Simulation summary

PBEsol ΔSCF on r²SCAN+rVV10 geometries predicts that a surface W atom (bonded to 10 W, and to Cl and Ti of the adsorbate; 0.1 Å above the adsorbate-free surface's top heavy atom; one of 3 alike) beside the adsorbed product of the step TiCl4 → TiCl3* + Cl* on adsorbate-free W (110) facet (coverage 0.88 per nm²) (remark: its lab check passed, but had no case like this; the product may have lower forms) has a W 4f7/2 core-level binding energy (CLBE, Fermi-level reference, aligned to one measured peak) of 31.31 eV and a W 4f7/2 BE shift from the substrate signal of -0.08 eV.